Calculated properties

We ran HSE06 hybrid DFT on a (100) film of CsHSe (about 10 Å thick (on the ordered crystal's own axes), with Na for the outermost Cs) and found that its computed band-gap energy is 3.5 eV.